Simulation summary

Within HSE06 hybrid DFT, the Sn_Ga–Mg_Ga complex in beta-gallia [No. 12] (charge +1, spin 1/2, on the Ga site with 6 O at a mean 2.00 Å and the Ga site with 6 O at a mean 2.00 Å, about C1 symmetry, nucleus: O with 3 Ga at 1.85 to 1.93 Å, 2.76 Å from the atom with the most spin) is found to have a ¹⁷O principal hyperfine coupling constant (smallest in magnitude) of 0.78 MHz, a ¹⁷O HFC principal value A_ii (second largest in magnitude) of 0.95 MHz, a ¹⁷O A-tensor eigenvalue of largest magnitude of -17.1 MHz and a core correction A_1c to the ¹⁷O Fermi-contact hyperfine coupling of 4.72 MHz.

Within HSE06 hybrid DFT, Si on La's site next to interstitial H in hexagonal La2O3 [P-3m1] (charge +1, spin 1/2, about C1 symmetry, nucleus: O with 4 La at 2.32 to 2.43 Å, 4.6 Å from the atom with the most spin) (remark: this charge is never the stable one; probably depends on the cell's size) is found to have a ¹⁷O principal hyperfine coupling constant (smallest in magnitude) of 1.55 MHz, a ¹⁷O HFC principal value A_ii (second largest in magnitude) of 1.83 MHz, a ¹⁷O A-tensor eigenvalue of largest magnitude of -11.0 MHz and a core correction A_1c to the ¹⁷O Fermi-contact hyperfine coupling of 2.99 MHz.

C on O's site next to Sc on Hf's site in monoclinic HfO2 [P21/c] (charge +2, spin 1/2, on the O site with 3 Hf at a mean 2.08 Å, about C1 symmetry, nucleus: O with 1 C at 1.42 Å and 3 Hf at 2.20 to 2.56 Å, 1.42 Å from the atom with the most spin) was studied in HSE06 hybrid DFT, where its ¹⁷O principal hyperfine coupling constant (smallest in magnitude) equals 3.27 MHz, its ¹⁷O HFC principal value A_ii (second largest in magnitude) equals 6.22 MHz, its ¹⁷O A-tensor eigenvalue of largest magnitude equals -36.4 MHz and its core correction A_1c to the ¹⁷O Fermi-contact hyperfine coupling equals 9.79 MHz.

Within HSE06 hybrid DFT, Cu on Hf's site in HfSiO4 [I41/amd] (charge +1, spin 2, about C1 symmetry, nucleus: O with 1 Si at 1.63 Å, 1 Cu at 1.97 Å and 1 Hf at 2.28 Å, 1.97 Å from the atom with the most spin) (remark: a lower, rearranged state exists) is found to have a ¹⁷O principal hyperfine coupling constant (smallest in magnitude) of -12.0 MHz, a ¹⁷O HFC principal value A_ii (second largest in magnitude) of -12.8 MHz, a ¹⁷O A-tensor eigenvalue of largest magnitude of -28.0 MHz and a core correction A_1c to the ¹⁷O Fermi-contact hyperfine coupling of 4.33 MHz.